Task: estimate the RPBE//rev-vdW-DF2 result for *CHCCHC → *CCHCC + *H on the Al/Ir-terminated IrAl(110) facet (remark: a much lower path may exist).
Answer: activation barrier from the adsorbed reactant 1.17 eV

Task: estimate the TASK on r2SCAN geometries result for InAs (F-43m) with Se on 3.7% of the As sites (6.6×10²⁰ cm⁻³) (periodic array of neutral dopants, at the undoped r2SCAN+rVV10 lattice, no spin-orbit coupling) (remark: the same calculation in HSE06 missed its lab check).
Answer: theoretical change in the band gap on doping (between the host-like band edges) -0.028 eV

Q: What does binary-encounter-Bethe (BEB) theory on Hartree-Fock orbitals with an ωB97M-V threshold give for gaseous In(OSiH3) (name: (siloxo)indium) (remark: not checked against measurements)?
A: The electron-impact ionization rate coefficient (Maxwellian electrons, kT = 2 eV) is 2.7e-16 m³/s, the electron-impact ionization rate coefficient (Maxwellian electrons, kT = 3 eV) is 2.2e-15 m³/s, the electron-impact ionization rate coefficient (Maxwellian electrons, kT = 5 eV) is 1.4e-14 m³/s and the electron-impact ionization rate coefficient (Maxwellian electrons, kT = 10 eV) is 6.8e-14 m³/s.

Q: What does r2SCAN+rVV10 give for a freestanding (100)-oriented HfO2 thin film 6 cation layers thick, cut from the ferroelectric orthorhombic Pca2_1 phase (polarization axis c, +3% applied biaxial strain, adsorbate-free) (remark: not checked against measurements; it may have no barrier to the lower form; only metastable)?
A: The mean bond length in cation layer 1 (counted from the surface, mean of both faces) is 2.039 Å, the mean bond length in cation layer 2 (counted from the surface, mean of both faces) is 2.100 Å and the mean bond length in cation layer 3 (counted from the surface, mean of both faces) is 2.131 Å.

Task: estimate the CCSD(T)//PBE0-D3(BJ) result for the gas-phase reaction [In(NEt2)]2 → 2 In(NEt2) (remark: not checked against measurements).
Answer: dissociation enthalpy at 298 K 111.3 kJ/mol

Q: What does r2SCAN give for an O atom (bonded to 1 In, 1 Ga and 2 Zn; 2.94 Å from the defect) at interstitial H (charge +1; as a hydroxyl; nearest metals Zn at 2.5 Å, Zn at 2.5 Å, In at 2.8 Å, Zn at 3.4 Å and In at 3.5 Å) in amorphous InGaZnO4 with a low mass density of 5.53 g cm⁻³ (remark: such values missed their lab check; a learned potential made the glass)?
A: The quadrupole coupling C_Q of ¹⁷O is -2.53 MHz and the field-gradient asymmetry η is 0.42.

Task: estimate the r2SCAN+rVV10 result for a free-standing (001) film of 6 cation layers cut from tetragonal (P42/nmc) ZrO2 (indexed on a 3.6 × 3.6 × 5.2 Å cell, with 1 × (O replaced by 2 Cl) on each face per 26 Å² cell) (remark: not checked against measurements; it may have no barrier to the lower form; only metastable).
Answer: spacing between cation layers 1 and 2 (counted from the surface, mean of both faces) 2.524 Å, spacing between cation layers 2 and 3 (counted from the surface, mean of both faces) 2.606 Å and spacing between cation layers 3 and 4 (counted from the surface, mean of both faces) 2.587 Å

Task: estimate the HSE06 on r2SCAN+rVV10 geometries result for the antipolar Pbca phase of HfO2 with Nd substituted on 18.8% of the cation sites and 4.69% of the O sites vacant for charge compensation (relaxed lattice parameters and positions (zero stress), one Hf26Nd6O61 SQS, no configurational averaging) (remark: not checked against measurements; the polar phase is strongly distorted; the antipolar phase is strongly distorted).
Answer: energy relative to the polar Pca21 phase 2.1 meV per formula unit